Task: estimate the DFT (r2SCAN) result for Mg3 N1 O3 Ti1 [P4/mmm].
Answer: bulk modulus 191 GPa

Task: estimate the TASK result for Cl1 F11 H24 N12 Zn12 [Cm].
Answer: computed band gap 5.38 eV

Q: What does r2SCAN+rVV10 give for Pd5SnTe2 [I4/mmm]?
A: The net magnetic moment is 0.00 μB per atom.

Task: estimate the r2SCAN+rVV10 result for Na9 O18 Rh1 Si6 [Pc].
Answer: density 3.30 g/cm³, energy above competing phases 79 meV/atom and cohesive energy 5.29 eV/atom

Task: estimate the a calculation of effective masses (r2SCAN on HSE06's structure, without spin-orbit coupling) result for Ag1 Na2 O4 P1 [Pmn21].
Answer: density-of-states mass of the electrons 0.49 mₑ, density-of-states mass of the holes 7.49 mₑ, mean hole mass 4.13 mₑ, electrons' least distance to the next band, among the states near their edge 1.93 eV, electron mass in the lightest direction 0.42 mₑ and electron mass in the heaviest direction 0.55 mₑ

Q: What does strained cells' levels (r2SCAN, without spin-orbit coupling) give for Ag2ZnTiTe4 [I-42m] (temperature: 600, bands: hse06, carriers: holes, doping: 19)?
A: The holes' deformation potential is 1.7 eV.

Q: What does DFT (r2SCAN) give for HgBe5I12 (mercury beryllium iodide) [C2]?
A: The volume is 39.1 Å³ per atom.

Task: estimate the DFT (PBEsol) result for Zr2CdC (zirconium cadmium carbide) [R-3m].
Answer: net magnetic moment 0.00 μB per atom

Q: What does DFT (PBEsol) give for Li2Zr7S9 (lithium zirconium sulfide) [P3m1]?
A: The shear modulus is 63 GPa and the Young's modulus is 156 GPa.

Task: estimate the hybrid DFT (HSE06) result for Mg11CdO12 (magnesium cadmium oxide) [P4/mmm].
Answer: net magnetic moment 0.00 μB per atom

Task: estimate the HSE06+D3 result for I2 Sc2 Si1 [R-3m] (remark: without spin-orbit coupling).
Answer: computed band gap 0.12 eV

Task: estimate the DFT (r2SCAN) result for Ca2Ir2O7 [Fd-3m].
Answer: largest atomic moment 0.19 μB, magnetisation 0.08 T, size of the spin polarisation at Fermi level 51 % and lead of parallel spins over the best other order 4 meV per magnetic atom

Q: What does DFT (r2SCAN) give for Cs2In2O3 (cesium indium oxide) [P21/c]?
A: The formation energy is -1.42 eV per atom.

Task: estimate the isotropic Eliashberg theory in r2SCAN result for Cu5HgSn2Te4Se4 [P2].
Answer: superconducting temperature by isotropic Eliashberg theory in r2SCAN 0.0 K

Task: estimate the full matrix elements in PBEsol, on HSE06's bands result for Be1 C4 N2 Si5 [P-4m2] (carriers: electrons).
Answer: electron mobility from full matrix elements 1300 cm²/(V s)

Task: estimate the HSEsol result for Sb2 Se4 Sr1 Te6 [C2221].
Answer: formation energy -0.30 eV per atom

Q: What does DFT (r2SCAN) give for the (100) surface of Al2Si2O7 [P21/c]?
A: The ionization potential is 8.43 eV.

Q: What does at 0 K, r2SCAN+rVV10 give for RbTiO(NO3)3 [P21]?
A: The largest clamped Pockels coefficient r is 35.08 pm/V, the largest clamped n³r is 161.5 pm/V and the clamped n³r over the permittivity along the field in the best direction is 18.98 pm/V.

Q: What does hybrid DFT (HSE06) give for MgZn2As2 (magnesium zinc arsenide) [P-3m1]?
A: The computed least direct gap is 1.60 eV.

Q: What does r2SCAN+U give for Cr2TiV2O10 (chromium titanium vanadium oxide) [Pc]?
A: The volume is 10.0 Å³ per atom.

Q: What does DFT (r2SCAN) give for the spinel ZnAl2S4 (111) surface?
A: The surface energy is 0.72 J/m².

Q: What does r2SCAN+U give for CoFe3Rh8O16 (cobalt iron rhodium oxide) [P-4m2]?
A: The volume is 11.2 Å³ per atom.

Task: estimate the DFT (r2SCAN) result for Ca7LaPt2 intermetallic [C2/m] (wavelength: 633, thickness: 10).
Answer: yellowness b* 12, chroma C* 12, share of sunlight that a flat surface absorbs 34 %, transmittance of daylight through a film 10 nm thick 57 %, width of the hyperbolic range of photon energy 0.00 eV and contrast of the reflectance between polarisations at 633 nm 3 points

Task: estimate the DFT (r2SCAN) result for Ge4 O4 Se5 Si1 Te1 [C2].
Answer: bulk modulus 13 GPa